Task: estimate the r2SCAN meta-GGA result for Ca2YIn3 (P4/mmm).
Answer: nearest neighbours (Y–In) 3.25 Å and nearest neighbours (Ca–In) 3.31 Å

Q: What does r2SCAN meta-GGA give for VFe4Pd (F-43m)?
A: The nearest neighbours (Fe–Fe) is 2.38 Å, the nearest neighbours (V–Fe) is 2.80 Å and the nearest neighbours (Fe–Pd) is 2.81 Å.